Computed values

Within BLYP+U, Cu2CdSiTe3Se (Cm) (remark: doubtful: the gap is so narrow that the bands may be inverted) is found to have a direction-averaged hole mass mh (harmonic mean) of 0.118 m₀.